Si–Mg–O glass (23.7 at.% Si, 14.5 at.% Mg and 61.8 at.% O)
functional: a learned potential
ρ_mass: 2.482 g/cm³
total atomic number density: 74.498 atoms/nm³
mean cationic coordination number: 4.250

Al₂SiO₅ glass, missing oxygen atom
functional: HSE06
remark: this method missed its lab check; a learned potential made the glass; HSE06 spreads holes too much in silica; often inside a band
trap level σ over sites (vertical transition 0 → +1, energies from E_v): 0.31 eV
trap level σ over sites (vertical transition -1 → -2, energies from E_v): 0.36 eV